DFT results

According to PBEsol, Sr2CuInO3S in P4/nmm ((001) biaxial strain, ε = -0.8%) has a strain energy of 1.161 meV/atom and a direction-averaged in-plane stress σip (positive for tension) of -1.469 GPa.
According to PBEsol, Hf2RuPd in P4/mmm has a crystallographic density Dx of 13.68 g/cm3, a mean distance to the closest neighbouring atom of 2.797 Å, a lattice parameter along the a axis of 3.202 Å, a c-axis length of 6.682 Å and a mean distance d_avg of the 8 nearest atoms from the Pd site of 2.848 Å.
According to r²SCAN, W2Ta in Cmcm (remark: without LO-TO splitting) has a highest-frequency Γ mode without LO–TO splitting of 213 cm^-1.
According to PBEsol, Ba2ScAuO6 in Fm-3m has a K0 of 152 GPa.
At the HSE06 level, Cs3CuF6 in P-1 (at 6 GPa) shows a calculated band-gap energy of 3.89 eV.
At the PBEsol level, InGaAl2N4 in P-42m (at 5 GPa) (remark: without LO-TO splitting) shows a highest-frequency Γ mode without LO–TO splitting of 688 cm^-1.
At the PBEsol level, TiZrSn2As2 in P4mm (lattice parameters set to TiZrSn2Sb2 values) shows a lowest q = 0 optical phonon frequency ν_opt (minus sign if imaginary) of -40.79 cm^-1.
According to r²SCAN, BeMg3Te4 in P-43m has a volume per atom of 30.8 Å^3/atom.